HSE06 predicts that the point defect Si_i in beta-Si3N4 (charge -3, spin 1/2, about C3h symmetry, nucleus: N with 3 Si at 1.73 to 1.82 Å, 2.73 Å from the atom with the most spin, mean of 3 alike) has a ¹⁴N Fermi contact hyperfine constant of -0.31 MHz, an axial part b of the ¹⁴N hyperfine interaction (A∥ = a_iso + 2b) of 0.26 MHz, a quadrupolar coupling constant C_Q for nitrogen-14 of -2.44 MHz, a quadrupole asymmetry parameter of 0.24, a net spin within the atom's Voronoi cell of 0.006 electrons and a local p-channel spin population (PAW-sphere projection) of 0.001 electrons.